Computed values

Ca₃Au₈Si₃ (P1̄), neutral Si-on-Au antisite defect (Si_{Au}) (site 4 of 4), 28-atom host supercell by mTASK => density of electronic states g(E) within roughly 0.4 eV on either side of the Fermi level 0.294 states/eV per atom
Pd₂Te₃ (P3̄m1), (101̄0) surface plane, slab thickness = 10.6 Å by DFT (PBEsol) => work function 4.75 eV
ordered Zr₀.₂Ti₀.₈N (I4/m), C atom occupying a N lattice site (C_{N}) (next to 5 Ti and 1 Zr), 1 out of 15 by MACE-MPA-0 (machine-learned potential) => energy of substitution 1.35 eV
MoRuNi, (010)-oriented film, ca. 8 Å thick, in the ordered crystal's own setting, outermost Ni sites occupied by Co by DFT-LDA => magnetic moment per atom 0.22 μB/atom
Cs₂PbF₆ (P3̄m1) by GAM (remark: doubtful: it includes the strain energy of another functional's geometry) => ΔEf -2.50 eV per atom
PdNi₃In₆ (P3m1), (112̄0) surface plane, slab thickness = 8.8 Å by r2SCAN+rVV10 (remark: doubtful: it includes the strain energy of another functional's geometry) => surface energy 1.25 J/m²
CoNiZn2 (Fm-3m), (110) surface, 6.0 Å film by DFT (PBEsol) => work function 4.85 eV
KAg₂SbSe₄ (I4̄2m), (100) surface plane, slab thickness = 10.5 Å by PET-OMAD-S (machine-learned potential) (remark: doubtful: the cells may differ in a second way, such as a distortion that only some of them made, so their differences needn't come from the stated change) => surface energy 0.14 J/m²
Sb₃AsS₆ (P2₁/m), two-dimensional (2D) nanosheet, 2L by DFT-LDA => electron affinity 4.90 eV
Pd₅AuAl₆ (P2/m), (001) surface plane, slab thickness = 6.5 Å by DFT (PBEsol) => density of electronic states g(E) within roughly 0.2 eV on either side of the Fermi level 0.444 states/eV per atom
zinkosite (ZnSO₄), As atom occupying an O lattice site (As_{O}) (site 2 of 3), 6.25% As substitution by HSE06 hybrid DFT => calculated occupied-unoccupied gap 2.140 eV, net spin magnetisation per cell 1 μ_B, maximum atom-resolved spin moment 0.424 μ_B
Mg₁₂PtIn₃ (P4/mmm), Hg atom occupying an In lattice site (Hg_{In}) (site 2 of 2), 1 out of 6 by optB86b-vdW => density of electronic states g(E) within roughly 0.4 eV on either side of the Fermi level 0.416 states/eV per atom
Ba₂AgZn₃ (Fmmm), Cd atom occupying an Ag lattice site (Cd_{Ag}), 1 out of 4 by DFT-LDA => density of electronic states g(E) within roughly 0.4 eV on either side of the Fermi level 0.642 states/eV per atom
Sc5Si3 (P63/mcm), Gd substituting for Sc (8-fold site), 1 in 20 by r2SCAN meta-GGA => density of electronic states g(E) within roughly 0.4 eV on either side of the Fermi level 0.589 states/eV per atom, degree of spin polarisation around EF 4.48 %, net spin magnetisation per cell 8.288 μ_B, maximum atom-resolved spin moment 6.942 μ_B
SrPbHf₂O₆ (Cm) by SevenNet-l3i5 (machine-learned potential) => ΔEf -2.87 eV per atom
CoPt4Ni4 (I4/mmm), (100) surface, 15.8 Å film by r2SCAN meta-GGA => magnetic moment per atom 0.80 μB/atom
Rb₂InBiCl₆ (R3) by r2SCAN meta-GGA => ΔEf -1.57 eV per atom
TiTe (P4/nmm), neutral C interstitial (Cᵢ), 32-atom simulation cell, Ti-rich chemical potentials by rVV10 => E_f 1.51 eV
ordered Cs₀.₅Rb₀.₅CaBi (P4mm), neutral interstitial Bi (Biᵢ), 24-atom simulation cell, with respect to the elemental phases by r2SCAN+D4 => E_f 1.17 eV
Ba₆Ni₅O₁₅ (R32), Pt atom occupying a Ni lattice site (Pt_{Ni}) (site 2 of 3), 1 out of 5 by DFT (PBEsol) (remark: doubtful) => calculated largest gap near EF 0.218 eV
WFe4Zn (F-43m) by r2SCAN meta-GGA => unit-cell edge length a 6.692 Å
Hf₂SnS₆, neutral Hf vacancy (V_{Hf}) in a sheet, 36-atom host supercell by r2SCAN meta-GGA => electron affinity 5.61 eV
LiFeTi₂O₆ (R3), neutral O vacancy (V_{O}) (site 1 of 2), 40-atom host supercell by r2SCAN+rVV10 (remark: not the ground state) => calculated largest gap near EF 0.959 eV, calculated occupied-unoccupied gap 0.170 eV
YAg9Bi2 (P-1), neutral Ag-on-Bi antisite, 36-atom cell, from the pure elements by r2SCAN+SOC (remark: doubtful: it includes the strain energy of another functional's geometry) => E_f 0.28 eV
ordered AgInSe₁.₅Te₀.₅ (C2), Zn atom occupying an In lattice site (Zn_{In}), 1 out of 8 by r2SCAN meta-GGA => unit-cell edge length a 13.51 Å, unit-cell parameter b 6.155 Å, c lattice constant 6.226 Å, avg. dopant–NN distance (4 neighbors) 2.511 Å, per-atom volume change ΔV/V0 -1.862 %
Zr₄GaCo (I422) by DFT-LDA => calculated bandgap energy 0.00 eV
Ca2RhPdSn4 (Amm2), neutral Rh-on-Sn antisite (next to 5 Ca, 2 Pd, 1 Rh and 4 Sn), 32-atom cell, from the pure elements by r2SCAN+SOC (remark: doubtful: it includes the strain energy of another functional's geometry) => E_f 0.71 eV
LiSrBi (P4/nmm), (100) surface plane, slab thickness = 9.6 Å by r2SCAN meta-GGA => surface energy 0.72 J/m²
ZrNbSb (I4/mmm), neutral Zr-on-Nb antisite defect (Zr_{Nb}), 30-atom simulation cell, with respect to the elemental phases by DFT (PBEsol) => E_f -0.43 eV
InGa₂As₂Sb (Imm2), (100) surface plane, slab thickness = 8.4 Å by PBEsol+D3 => electron affinity 3.74 eV
PbGe₂Si₅ (Fmm2) by mBJ => lowest photon energy hν with α ≥ 10 μm⁻¹ 2.133 eV, power reflection coefficient at 589 nm 43.12 %, optical constant n at 589 nm 4.792, Im(ñ) at 589 nm 0.393, optical constant n at 193 nm 1.034, Im(ñ) at 193 nm 2.582
La₃Ni₃Ge₂ (Cmcm) by DFT (PBEsol) => ΔEf -0.55 eV per atom